compound; space group; functional; magnetic moment [μB per atom]
triclinic MoWO5; No. 2; r2SCAN+rVV10; 0.00